Computed values

Q: What does rev-vdW-DF2 give for the decomposition of SiH3Cl* to SiH2Cl* + H* over silicon-terminated tetragonal WSi2(112) with preadsorbed fluorine (12.1 atoms/nm²) (supercell area of 1.24 nm²) (remark: not checked against measurements; the surface itself rearranges; an adsorbed state may be short-lived; the layer rearranges into a higher form than its reference, and a lower one may exist; the layer has a lower arrangement that the search missed; the search may have missed a lower arrangement of the layer; may include a further rebuilding of the surface)?
A: The reaction energy E_rxn, non-interacting separate adsorbates is -0.41 eV.